Simulation summary

When undoped Na2Ti6O13 (C2/m) is measured, the band gap is 3.5 eV (powder). Within PBEsol, Sb substituting for Ti (site 2 of 3) in Na2Ti6O13 (P-1) (1 in 12) (remark: doubtful: it relaxed to a cell whose proportions differ from the given one's by over 8%) is found to have a calculated widest gap near the Fermi level of 2.819 eV and a calculated gap between filled and empty levels of 0.000 eV. Within HSE06, neutral antisite gallium on the indium sublattice (GaIn) in InGaAl3N5 (Imm2) (50-atom cell) is found to have a calculated widest gap near the Fermi level of 3.389 eV and a calculated gap between filled and empty levels of 3.389 eV.